DFT results

r2SCAN gives NaGaSiO4 in P63 a mean electron mass of 0.46 m_e.
r2SCAN predicts that Pd7Ga2Sn in I4/mmm has a states at Fermi level with spin-orbit coupling of 0.24 per eV per atom.
r2SCAN gives Ag₃As₂Sr in No. 12 a mean Bader basin volume (Sr) of 19.4 Å³, a mean Bader basin volume (Ag) of 19.5 Å³ and a mean Bader basin volume (As) of 25.6 Å³.
r2SCAN gives FeNiPd in No. 12 a plasma frequency of 5.63 eV, a rms Fermi velocity of 5.02 ×10⁵ m/s, a resistivity times mean free path of 10.5 ×10⁻¹⁶ Ω m², a lowest plasma frequency of 5.35 eV, a highest plasma frequency of 6.08 eV and a resistivity times mean free path along best axis of 8.66 ×10⁻¹⁶ Ω m².